We ran DFT-PBE on NiCoO2 [R-3m] ((11-20) in-plane biaxial strain of -1.2%) and found that its cell length a is 2.898 angstrom, its lattice parameter c is 14.96 angstrom, its crystallographic density Dx is 6.755 g cm⁻³, its avg. NN distance rNN is 2.075 angstrom, its shortest bond length from Co to its first coordination sphere is 2.081 angstrom and its maximum first-shell Co–neighbour separation r_max is 2.125 angstrom.
We ran DFT-PBEsol on rock-salt ScC [Fm-3m] and found that its crystallographic density Dx is 3.792 g cm⁻³, its avg. NN distance rNN is 2.319 angstrom, its cell length a is 4.638 angstrom and its average Sc-site bond length (6 nearest neighbors) is 2.319 angstrom. As measured, it has a density of 3.59 g/cm³.
We ran DFT-PBE on PdPtNi2 [I4/mmm] and found that its Drude plasma energy ħω_p along the c axis is 5.697 eV, its ρ0λ averaged over transport directions is 6.010 10⁻¹⁶ Ω m², its resistivity–mean free path product in the basal plane is 5.707 10⁻¹⁶ Ω m² and its ρ0λ along c is 6.727 10⁻¹⁶ Ω m².
When Zn2CdCoO4 [Pm] is calculated with MACE-MPA-0 (machine-learned potential), the bulk modulus B is 115 GPa.